DFT results

Crystal, Space group, Case, Method, Change in volume [%]
MoTaP₂Cl₂, "P6̄m2, no. 187", at 4 GPa, PBE+D3(BJ), -5.270
Al₄GaP₄As, "R3m, no. 160", at 6 GPa, DFT (r2SCAN), -5.916
Mg₃PbS₄, "R3m, no. 160", at 6 GPa, DFT (PBEsol), -9.389
BiHg₂Cl, "R3m, no. 160", at 1 GPa, DFT (PBE), -5.247
Cu₂MgO₄, "I4₁/a, no. 88", at 3 GPa, DFT (PBE), -2.227
ZnSnSSe, "P6̄m2, no. 187", at 4 GPa, rev-vdW-DF2, -14.63
MgZn3O4, P3m1, at 9 GPa, DFT (PBEsol), -5.566
Cs2CdSeSO6, R3m, at 1.5 GPa, DFT (r2SCAN), -3.442